Calculated properties

Formula & Space group & Case & Functional & Remark & Minimum distance from Mg to its nearest neighbors [Å] & Longest Mg bond length in the first coordination shell [Å] \\
\hline
CdMgO8W2 & P2 & ε_[001] = +3.6%, uniaxial & DFT-r2SCAN & doubtful & 2.127 & 2.178 \\
Mg2CdCaSe4 & Cm & - & DFT-r2SCAN & - & 2.553 & 2.652 \\
Mg4O7Zn3 & Cm & - & DFT-PBEsol & - & 2.093 & 2.119 \\
MgHgTe10 & C2/m & - & DFT-PBEsol & - & 2.963 & 3.009 \\
ordered Mg0.25Zn0.75O & Pm & - & DFT-r2SCAN & - & 1.958 & 1.966 \\
MgN4Si2Zn & Pc & - & DFT-PBE & - & 2.074 & 2.124 \\